First-principles data

When BaCo2SnN2 (P-1) is calculated with r2SCAN meta-GGA, the density is 6.02 g/cm³, the energy above competing phases is 82 meV/atom, the cohesive energy is 4.32 eV/atom and the states at Fermi level is 0.50 per eV per atom.
When NiPd (P4/mmm) is calculated with r2SCAN meta-GGA, the density is 10.69 g/cm³, the energy above competing phases is 43 meV/atom, the cohesive energy is 4.35 eV/atom and the states at Fermi level is 1.22 per eV per atom.
When TmSc3O6 (P-1) is calculated with r2SCAN meta-GGA, the density is 5.34 g/cm³ and the energy above competing phases is 28 meV/atom.
When Zn3O2Se (P21) is calculated with r2SCAN+rVV10, the density is 5.59 g/cm³, the energy above competing phases is 49 meV/atom and the cohesive energy is 3.58 eV/atom.
We ran r2SCAN meta-GGA on BaZrNbSe5 (P-1) and found that its density is 5.07 g/cm³, its energy above competing phases is 33 meV/atom and its cohesive energy is 4.91 eV/atom.
When SrAgCuSiSe4 (I-4) is calculated with r2SCAN+rVV10, the density is 5.34 g/cm³, the energy above competing phases is 20 meV/atom and the cohesive energy is 3.97 eV/atom.
We ran r2SCAN meta-GGA on TaPt2B (P6222) and found that its density is 16.60 g/cm³, its energy above competing phases is 440 meV/atom, its cohesive energy is 6.66 eV/atom and its states at Fermi level is 0.58 per eV per atom.
When Ba2Ag4O3 (P63/mmc) is calculated with r2SCAN meta-GGA, the density is 7.11 g/cm³, the energy above competing phases is 204 meV/atom, the cohesive energy is 3.83 eV/atom and the states at Fermi level is 0.04 per eV per atom.
We ran r2SCAN+U+rVV10 on FeScSb2O6 (P-1) and found that its density is 5.20 g/cm³ and its energy above competing phases is 45 meV/atom.
We ran r2SCAN+rVV10 on Y3CuAs2O2 (Pnma) and found that its density is 5.83 g/cm³, its energy above competing phases is 164 meV/atom and its cohesive energy is 5.86 eV/atom.
When La2PtGe2 (I41/amd) is calculated with DFT (PBEsol), the density is 8.56 g/cm³ and the states at Fermi level is 0.65 per eV per atom.
When cubic Ni4N is calculated with r2SCAN meta-GGA, the density is 8.16 g/cm³, the energy above competing phases is 90 meV/atom and the states at Fermi level is 0.89 per eV per atom.
When SrTiO2(TeO3) (P21/c) is calculated with r2SCAN meta-GGA, the density is 5.34 g/cm³, the energy above competing phases is 64 meV/atom and the cohesive energy is 5.38 eV/atom.
When Ba2Ru2ZnSb4 (P-4m2) is calculated with r2SCAN meta-GGA, the density is 7.09 g/cm³, the cohesive energy is 3.72 eV/atom and the states at Fermi level is 0.387 per eV per atom.
We ran r2SCAN meta-GGA on ZrTi2Co (Cmcm) and found that its density is 6.06 g/cm³, its energy above competing phases is 65 meV/atom, its cohesive energy is 5.09 eV/atom and its states at Fermi level is 1.22 per eV per atom.
We ran r2SCAN meta-GGA on SrGa2TiO6 (C2/c) (spin-paired calculation) and found that its density is 4.90 g/cm³ and its cohesive energy is 5.66 eV/atom.
We ran r2SCAN meta-GGA on LiSr3RuO6 (R-3c) and found that its density is 5.21 g/cm³, its energy above competing phases is -65 meV/atom and its cohesive energy is 5.22 eV/atom.
We ran r2SCAN+U+rVV10 on FeTiSnO6 (P2/m) and found that its density is 5.06 g/cm³ and its energy above competing phases is 67 meV/atom.
We ran r2SCAN meta-GGA on LiSiBO4 (I-4) and found that its density is 2.77 g/cm³, its energy above competing phases is -8 meV/atom and its cohesive energy is 6.17 eV/atom.
When YNbF6 (P21/m) is calculated with r2SCAN+rVV10, the density is 4.20 g/cm³, the energy above competing phases is 61 meV/atom and the cohesive energy is 5.83 eV/atom.
We ran r2SCAN meta-GGA on K2VMnH6 (Fm-3m) and found that its density is 2.62 g/cm³, its energy above competing phases is 42 meV/atom and its cohesive energy is 2.59 eV/atom.
We ran r2SCAN meta-GGA on Ce3EuErN5 (C2/m) and found that its density is 8.46 g/cm³, its energy above competing phases is 17 meV/atom and its states at Fermi level is 0.91 per eV per atom.
When FeCo4Pt2Ga (Amm2) is calculated with r2SCAN meta-GGA, the density is 12.36 g/cm³, the energy above competing phases is 117 meV/atom, the cohesive energy is 4.89 eV/atom and the states at Fermi level is 0.79 per eV per atom.
When HfV2O5 (Cc) is calculated with r2SCAN+U, the density is 6.64 g/cm³ and the energy above competing phases is 63 meV/atom.
When MnIr3 (Pm-3m) is calculated with r2SCAN meta-GGA, the density is 18.83 g/cm³, the energy above competing phases is 29 meV/atom, the cohesive energy is 6.37 eV/atom and the states at Fermi level is 0.95 per eV per atom.
We ran r2SCAN+U on NiCr2O4 (Imma) and found that its density is 5.21 g/cm³ and its energy above competing phases is 22 meV/atom. Experiment gives NiCr2O4 (spinel, Fd-3m) a density of 5.27 g/cm³.
We ran r2SCAN+rVV10 on FePdSnGeS4 (Pc) and found that its density is 5.65 g/cm³, its energy above competing phases is 89 meV/atom, its cohesive energy is 4.10 eV/atom and its states at Fermi level is 0.17 per eV per atom.
When ScNiZn3Bi4 (P63/mmc) is calculated with r2SCAN+rVV10, the density is 9.42 g/cm³, the energy above competing phases is 229 meV/atom, the cohesive energy is 2.76 eV/atom and the states at Fermi level is 0.38 per eV per atom.
When IrN2O7 (P1) is calculated with r2SCAN+rVV10, the density is 4.52 g/cm³, the energy above competing phases is 28 meV/atom, the cohesive energy is 4.13 eV/atom and the states at Fermi level is 0.17 per eV per atom.
We ran r2SCAN+rVV10 on Ga3Se4 (Pnma) and found that its density is 4.88 g/cm³, its energy above competing phases is 19 meV/atom and its cohesive energy is 3.51 eV/atom.
When CaIn3Ge4 (P2/c) is calculated with r2SCAN meta-GGA, the density is 5.67 g/cm³, the energy above competing phases is 70 meV/atom, the cohesive energy is 3.26 eV/atom and the states at Fermi level is 0.21 per eV per atom.
When BaCu4N2 (P-1) is calculated with r2SCAN meta-GGA, the density is 6.62 g/cm³, the energy above competing phases is 135 meV/atom, the cohesive energy is 4.04 eV/atom and the states at Fermi level is 0.27 per eV per atom.